Within r²SCAN+rVV10, a surface O atom (bonded to 2 Ta, and to Ta of the adsorbate; 2.0 Å below the adsorbate-free surface's top heavy atom) beside the adsorbed product of the step O-H* + O-TaCl4* → (O)2TaCl3* + HCl (earlier: TaCl5 binds at O-H and loses Cl as HCl) on amorphous Ta₂O₅ surface at a coverage of 4.7 OH per nm² (adsorbed at an areal density of 0.79/nm²) (remark: one small patch, and a learned potential made the glass; the surface is metastable, as it has a lower form; the product may have lower forms) is found to have a shortest O–Ta bond of 1.97 Å, a longest O–Ta bond length of 2.05 Å and an interatomic distance of the O-Ta bond (substrate to adsorbate) of 2.15 Å.